formula; system; method; remark; molecular adsorption energy (negative if bound) [eV]
a-SiO₂ with a surface OH coverage of 4.1 per nm²; tetrakis(dimethylamido)zirconium adsorbed, 1.45 nm² supercell; ωB97M-V//r²SCAN+rVV10; "not checked against measurements; one patch of a glass that a learned potential made; the slab has a lower form"; -1.29